[r²SCAN+rVV10] rhombohedral CsGeCl3 (space group R3m, rhombohedral): magnetic moment per atom = 0.00 μ_B/atom